[RPA@r²SCAN] CuGePS (R3m): formation energy = -0.3 eV/atom